Q: What does BLYP give for Ti2InS in R3m?
A: The electronic density of states near the Fermi level (within about 0.2 eV) is 0.940 states/eV per atom and the mean magnitude of the group velocity on the Fermi surface is 2.179 10⁵ m/s.

Q: What does DFT-PBEsol give for WB4 in P63/mmc?
A: The electronic density of states near the Fermi level (within about 0.2 eV) is 0.106 states/eV per atom.

Q: What does DFT-PBEsol give for Mo4WRu in P4/mmm?
A: The electronic density of states near the Fermi level (within about 0.2 eV) is 0.986 states/eV per atom, the G_Hill is 112.3 GPa, the VRH Young's modulus is 298.5 GPa, the elastic constant C11 is 436.8 GPa, the elastic constant C12 is 218.5 GPa and the elastic constant C13 is 222.6 GPa.

Task: estimate the DFT (r2SCAN) result for Mo4AlPt3 in Amm2.
Answer: electronic density of states near the Fermi level (within about 0.2 eV) 0.564 states/eV per atom

Task: estimate the DFT-PBEsol result for TiNiP in P6_3/mmc.
Answer: electronic density of states near the Fermi level (within about 0.2 eV) 0.717 states/eV per atom, G_Hill 82.84 GPa, VRH Young's modulus 216.1 GPa, elastic constant C11 357.7 GPa, elastic constant C12 195.8 GPa and elastic constant C13 114.8 GPa

Q: What does BLYP give for SrMgTiPt2 in I-4m2?
A: The electronic density of states near the Fermi level (within about 0.2 eV) is 0.937 states/eV per atom.

Q: What does SCAN+rVV10 give for La2AgCu3 in Pmm2?
A: The electronic density of states near the Fermi level (within about 0.2 eV) is 0.609 states/eV per atom.

Q: What does DFT (r2SCAN) give for LaRh2Pt3 in Cmmm?
A: The electronic density of states near the Fermi level (within about 0.2 eV) is 0.672 states/eV per atom, the intraband plasma frequency ωp (isotropic average) is 4.861 eV and the direction-averaged ρλ is 10.71 10⁻¹⁶ Ω m².

Task: estimate the DFT (r2SCAN) result for Cu4P in I4/m.
Answer: electronic density of states near the Fermi level (within about 0.2 eV) 0.279 states/eV per atom

Q: What does DFT (r2SCAN) give for CaRh3SnGe in P-6m2 (remark: doubtful)?
A: The electronic density of states near the Fermi level (within about 0.2 eV) is 0.314 states/eV per atom.

Q: What does hybrid DFT (HSE06) give for A15-type V3Ge?
A: The electronic density of states near the Fermi level (within about 0.2 eV) is 0.992 states/eV per atom.

Task: estimate the r2SCAN+D4 result for ordered HgS0.5Se0.5 in I4_1/amd (under 2 GPa pressure).
Answer: electronic density of states near the Fermi level (within about 0.2 eV) 0.447 states/eV per atom

Q: What does hybrid DFT (HSE06) give for BaAl2Sn3 in P6/mmm (remark: doubtful: the k-mesh, or the interpolation on it, may be too coarse)?
A: The electronic density of states near the Fermi level (within about 0.2 eV) is 0.430 states/eV per atom.

Task: estimate the mTASK result for InGa3P2Bi2 in P-4m2.
Answer: electronic density of states near the Fermi level (within about 0.2 eV) 0.045 states/eV per atom

Q: What does hybrid DFT (HSE06) give for CdSbP in P3m1?
A: The electronic density of states near the Fermi level (within about 0.2 eV) is 0.328 states/eV per atom.

Task: estimate the vdW-DF-cx result for Zr3Ni2Ga in P4/mmm.
Answer: electronic density of states near the Fermi level (within about 0.2 eV) 0.864 states/eV per atom

Task: estimate the r2SCAN+rVV10 result for Nb4AlSiN2 in P-6m2.
Answer: electronic density of states near the Fermi level (within about 0.2 eV) 0.381 states/eV per atom

Q: What does hybrid DFT (HSE06) give for LaEuPo2 in P4/mmm (+2.25% [001]/[100] shear strain)?
A: The electronic density of states near the Fermi level (within about 0.2 eV) is 0.336 states/eV per atom, the electron spin polarization in an energy window around EF is 3.14 %, the maximum site-projected spin moment is 6.996 μ_B, the ΔE vs. the undeformed cell is 0.771 meV atom⁻¹ and the shear stress is 0.294 GPa.

Task: estimate the hybrid DFT (HSE06) result for Nb2GaC MAX phase in P63/mmc (-1.5% biaxial strain in the (0001) plane).
Answer: electronic density of states near the Fermi level (within about 0.2 eV) 0.326 states/eV per atom, ΔE vs. the undeformed cell 6.900 meV atom⁻¹ and mean biaxial stress (tension positive) -5.463 GPa

Q: What does SCAN give for Na2Rh in Fm-3m (under 3 GPa pressure)?
A: The electronic density of states near the Fermi level (within about 0.2 eV) is 1.353 states/eV per atom, the mean magnitude of the group velocity on the Fermi surface is 1.231 10⁵ m/s, the electron spin polarization in an energy window around EF is -86.69 % and the maximum site-projected spin moment is 0.807 μ_B.

Q: What does DFT-PBEsol give for Hf2TiN2 in R3m?
A: The electronic density of states near the Fermi level (within about 0.2 eV) is 0.703 states/eV per atom, the elastic constant C11 is 331.6 GPa, the elastic constant C12 is 100.7 GPa, the elastic constant C13 is 134.2 GPa, the elastic constant C33 is 387.4 GPa and the elastic constant C44 is 19.32 GPa.

Q: What does r2SCAN+SOC give for NbVW in Imma?
A: The electronic density of states near the Fermi level (within about 0.2 eV) is 0.462 states/eV per atom.

Task: estimate the r2SCAN+SOC result for LiMoOsAl in F-43m (biaxially strained by -1.2% in the (001) plane).
Answer: electronic density of states near the Fermi level (within about 0.2 eV) 0.105 states/eV per atom, ΔE vs. the undeformed cell 3.385 meV atom⁻¹ and mean biaxial stress (tension positive) -3.272 GPa

Q: What does AM05 give for LaCoNiB2 in I-4m2?
A: The electronic density of states near the Fermi level (within about 0.2 eV) is 0.460 states/eV per atom.

Task: estimate the hybrid DFT (HSE06) result for Pt2HfGe2 in I4/mmm.
Answer: electronic density of states near the Fermi level (within about 0.2 eV) 0.330 states/eV per atom

Q: What does hybrid DFT (HSE06) give for Y2AlSi2 in Immm (+1% (001) biaxial strain, out-of-plane dimension fixed)?
A: The electronic density of states near the Fermi level (within about 0.2 eV) is 0.393 states/eV per atom, the ΔE vs. the undeformed cell is 2.592 meV atom⁻¹ and the mean biaxial stress (tension positive) is 1.954 GPa.

Q: What does DFT-PBEsol give for Ba2GeAl in R3m?
A: The electronic density of states near the Fermi level (within about 0.2 eV) is 0.889 states/eV per atom, the mean magnitude of the group velocity on the Fermi surface is 3.023 10⁵ m/s, the G_Hill is 10.35 GPa, the VRH Young's modulus is 26.51 GPa, the elastic constant C11 is 56.27 GPa and the elastic constant C12 is 15.44 GPa.

Q: What does DFT (LDA) give for Ga4NP2Bi in R3m?
A: The electronic density of states near the Fermi level (within about 0.2 eV) is 0.196 states/eV per atom.

Task: estimate the r2SCAN+SOC result for HfTaW2C4 in Cmmm (same cell size and shape as HfTaNb2C4).
Answer: electronic density of states near the Fermi level (within about 0.2 eV) 0.367 states/eV per atom

Task: estimate the rev-vdW-DF2 result for WPt8 in I4/mmm.
Answer: electronic density of states near the Fermi level (within about 0.2 eV) 0.926 states/eV per atom

Task: estimate the r2SCAN+SOC result for BaCdIn3 in I-4m2.
Answer: electronic density of states near the Fermi level (within about 0.2 eV) 0.308 states/eV per atom

Task: estimate the AM05 result for RuCu4Al3 in P3m1.
Answer: electronic density of states near the Fermi level (within about 0.2 eV) 0.461 states/eV per atom